1. NaSH (sodium bisulfide) (space group R3m, rhombohedral), gap: G0W0: the Bethe-Salpeter equation (on r2SCAN's bands, from G0W0's gap) theoretical excitation energy of the lowest bright exciton (using the G0W0 quasiparticle gap) 5.22 eV
2. Cs2NbOBr5 (space group I4mm), gap: G0W0: the Bethe-Salpeter equation (on r2SCAN's bands, from G0W0's gap) theoretical excitation energy of the lowest bright exciton (using the G0W0 quasiparticle gap) 3.06 eV